DFT results

clean Si(001)-2x1 with its in-plane lattice constant changed by −1.5%, neutral N atom on Si's site, A = 2.29 nm² per surface cell | r²SCAN+rVV10 | mean nearest-neighbour N–host distance in the ninth atomic layer 1.83 Å